Simulation summary

| Crystal | Space group | Theory | Result |
|---|---|---|---|
| cubic Mn₂Nd₂O₇ | Fd3̄m | r2SCAN | ρ_calc 6.48 g/cm^3; energy relative to the most stable decomposition products 8 meV atom⁻¹ |
| monoclinic S₂₄Sc₄Zr₉(001) surface | C2/m | r²SCAN+rVV10 | E_vac − E_VBM 6.14 eV |
| VS3 | P21/m | r²SCAN+rVV10 | total magnetic moment per atom 0.00 Bohr magnetons per atom |
| Mg3HfBe2B26 | C2 | r²SCAN+rVV10 | ρ_calc 3.43 g/cm^3; energy relative to the most stable decomposition products 96 meV atom⁻¹; cohesive energy Ec 5.89 eV atom⁻¹ |